First-principles data

ScZr2Ni2 in P4/mbm, (100) surface, 7.3 Å film | HSE06 (remark: doubtful: it includes the strain energy of another functional's geometry) | surface energy: 1.71 J/m^2
Y2PdGa in Fm-3m, neutral Pd vacancy, 32-atom cell | HISS | density of electronic states g(E) within roughly 0.4 eV on either side of the Fermi level: 0.441 states/eV per atom
K5LiAs2 in R-3m | HSE06 | V/N: 32.8 Å3/atom
TaMo2 in I4/mmm, substitutional Mn on the Mo site (MnMo), 1 out of 18 | r2SCAN (remark: doubtful) | substitution energy E_sub: 0.94 eV
CsCeCdSe3 in Cmcm | HSE12s | maximum site-projected spin moment: 0.988 μB
TiW2Mn in F-43m, substitutional Mo on the Mn site (MoMn), 1 out of 8 | BEEF-vdW | density of electronic states g(E) within roughly 0.4 eV on either side of the Fermi level: 0.703 states/eV per atom
Mg2Zn3S4Se in Cm, (010) surface, 5.9 Å film | HSE06 | calculated bandgap: 3.68 eV
Mg2ScTi3S8 in R-3m, As substituting for S (next to 1 Mg and 3 Ti), 1 in 16 | r2SCAN+SOC (remark: doubtful: the average over energy may be far from the value at the Fermi level itself, and can even change the other way) | density of electronic states g(E) within roughly 0.4 eV on either side of the Fermi level: 0.639 states/eV per atom